DFT results

crystal	symmetry	case	method	remark	result
vacuum-separated HfO2 (100) slab containing 8 cation planes and constructed from the tetragonal structure (space group P42/nmc)	-	each surface loses 3 O per 37 Å² cell and gains 2 F per O lost, hkl referred to a 3.6 × 3.6 × 5.2 Å cell	r²SCAN+rVV10	not checked against measurements; it may have no barrier to the lower form; only metastable	mean bond length of F bound to 3 cations (inside the film) 2.31 Å; mean Bader charge of F bound to 3 cations (inside the film) -0.81 e
monoclinic (P21/c) ZrO2 with Ga on 6.25% of the cation sites and compensating vacancies on 1.56% of the O sites	-	stress-free, one quasi-random Zr30Ga2O63 cell	HSE06	not checked against measurements	calculated energy band gap (counting any defect levels) 5.30 eV
amorphous In3GaZn2O8 capped with amorphous HfO2	-	O atom (bonded to 3 Hf at 1.99 to 2.61 Å and 1 Ag at 2.35 Å; bonded to the added Ag; 1.2 Å into the amorphous HfO2 from the interface) at interstitial Ag (charge +1; 0.5 Å into the amorphous In3GaZn2O8 from the interface) in a stack	PBEsol ΔSCF on HSE06 geometries	atoms' shifts narrowly missed their lab check; one small model of the interface; includes a wider rearrangement of the stack; atoms move off their sites	O 1s CLS vs. the same atom with the defect absent 0.31 eV; initial-state term of ΔEB(O 1s) relative to the same atom in the defect-free model 0.43 eV; screening part of the defect-induced O 1s core-level shift (same atom, with vs. without the defect) -0.12 eV
CH3NH2 adsorbed on Ru(10-15)	-	-	detailed balance with unit sticking on rev-vdW-DF2	this method missed its lab check on binding energies	log10 of the rate constant for desorption in s⁻¹ at 200 °C 0.6; log10 of the rate constant for desorption in s⁻¹ at 300 °C 3.3; log10 of the rate constant for desorption in s⁻¹ at 400 °C 5.1
post-reaction complex of the ligand exchange GaF3 + SiH2Cl2 → GaClF2 + SiH2ClF in the gas phase	-	spin multiplicity 1	ωB97X-D3(BJ)	-	entropy relative to the separated reactants at 298 K and 1 bar -140.0 J/(mol K); total Hirshfeld charge of the reactant 1 fragment -0.08 e
nickel disilicide (NiSi2)	#225	Ni-site P	RPBE	not checked against measurements; the real crystal may never be dilute in its defects	ΔEf relative to the most stable P site (Ni-rich limit set by E_f = 0 for a native defect) 1.89 eV; ΔEf relative to the most stable P site (Si-rich limit set by E_f = 0 for a native defect) 0.00 eV; defect formation energy relative to the lowest-energy P site, with chemical potentials halfway between their extremes 0.91 eV
gas-phase dissociation TeMeCl → TeMe + Cl	-	-	PBE0-D3(BJ)//ωB97X-D3(BJ)	not checked against measurements	D_0 2.65 eV
isolated neutral Be–Lu atom pair	-	lowest electronic state found, unrestricted calculation	scalar-relativistic LDA	unlike r2SCAN's	net unpaired electron count at an internuclear distance of 0.3 Å 1; net unpaired electron count at an internuclear distance of 0.35 Å 1
wurtzite Al0.67Sc0.33N(0001) film sandwiched between two Al(111) electrodes under short-circuit boundary conditions	-	8 cation planes thick, ordered alloy with zigzag chains of the rarer cation, fcc Al strained to fit the film, abrupt single-domain model, with 1/3 N removed and 1/3 O added for each outermost cation at its top interface, at the top electrode	RPBE on r²SCAN+rVV10 geometries	the same calculation in r2SCAN+rVV10 missed its lab check; an electrode reconstructed; includes any change in the interface's bonding	change in the interfacial barrier EC − EF on ferroelectric switching (P away from minus toward the electrode) 0.39 eV
gas-phase ion-pair formation e⁻ + SH(OEt) → SH⁻ + OEt⁺ (rearranged) + e⁻	-	-	PBE0-D3(BJ)//ωB97X-D3(BJ)	not checked against measurements	minimum energy thermochemically required for the reaction at 0 K 6.61 eV
2-atom Mo cluster on the bare MgO(100) surface	-	best structure from the search, no reaction with the substrate	r²SCAN+rVV10	this method missed its lab check	binding energy per atom relative to isolated adatoms (positive = bound) 1.44 eV; E_detach (one atom to an isolated adatom) 2.87 eV; energy per atom above the bulk-metal reference 3.91 eV; average binding energy per atom of the supported cluster, free-atom reference (positive = bound) 2.07 eV
isolated neutral Mn–Hg atom pair	-	most stable electronic state found, E = 0 for the dissociated atoms	scalar-relativistic MP2	not checked against measurements	E_int at R = 0.3 Å 10978.0 eV; E_int at R = 0.35 Å 7273.3 eV; E_int at R = 0.8 Å 446.6 eV; E_int at R = 0.9 Å 273.0 eV; E_int at R = 1 Å 173.1 eV; E_int at R = 1.1 Å 113.2 eV